Computed values

bare monoclinic-phase ZrO$_{2}$ (-111) substrate, surface Zr atom (bonded to 6 O, and to Cl of the adsorbate; 1.3 Å below the adsorbate-free surface's top heavy atom; one of 2 alike) beside reacted SiH3Cl (split into SiH3 (on O) and Cl (on Zr)), coverage 0.75 per nm²; HSE06 ΔSCF on r2SCAN+rVV10 geometries (remark: its lab check passed, but had no case like this; other products may be lower; less sure for a transition metal in a compound); core-level Zr 3d5/2 binding-energy shift (relative to the substrate's own line): 0.07 eV